When purple plague (gold dialuminide) is calculated with DFT-LDA, the bulk modulus is 124 GPa.
We ran PET-OMat-S (machine-learned potential) on orthorhombic Ag<sub>3</sub>Cu<sub>3</sub>Sn<sub>2</sub> (Amm2) and found that its shear modulus (Hill average) is 18.19 GPa, its Young's modulus (Hill average) is 50.93 GPa, its Poisson's ratio (Hill average) is 0.400, its longitudinal speed of sound in a polycrystal is 3.461 km/s, its transverse speed of sound in a polycrystal is 1.415 km/s and its elastic Debye temperature is 184.8 K.
We ran EAM (force field) on monoclinic Fe<sub>6</sub>Co<sub>2</sub>PtNi<sub>3</sub> (Pm) (biaxial ε<sub>∥</sub> = +1.2%, (001) plane) and found that its volume is 11.4 Å³ per atom.
When TaNF (P3m1) is calculated with PBE+D3(BJ) (remark: doubtful), the volume is 13.4 Å³ per atom.